Computed values

When C19H19NO in Cc is calculated with HSE06, the calculated least direct gap is 4.43 eV and the calculated band gap with spin-orbit coupling is 4.43 eV.
When orthorhombic PaPdRbS₃ in Cmcm is calculated with HSE06, the calculated least direct gap is 1.69 eV, the calculated band gap with spin-orbit coupling is 1.40 eV and the calculated least direct gap with spin-orbit coupling is 1.53 eV.
When monoclinic Cl₃HLa₂ in C2/m is calculated with r2SCAN+rVV10, the calculated least direct gap is 0.40 eV.
When C7H11NO7 in P21 is calculated with HSE06, the calculated least direct gap is 4.84 eV and the calculated band gap with spin-orbit coupling is 4.82 eV.